- α-quartz SiO$_{2}$(0001) with a geminal silanol density of 9.7 × 10^14 OH/cm², etch step (*O)2Si(OH)2 + HF(g) → (*O)SiF(OH)2 + *OH (HF breaking the Si-O back bond, with a neighbouring group of the surface as the proton's relay), cell area 1.44 nm²: rev-vdW-DF2//r2SCAN+rVV10 (remark: r2SCAN+rVV10 missed its lab check on barriers; a higher saddle may lie on the way) activation barrier (from the adsorbed state) 1.79 eV, transition-state energy (relative to the separated reactants) 1.25 eV, reverse barrier 0.66 eV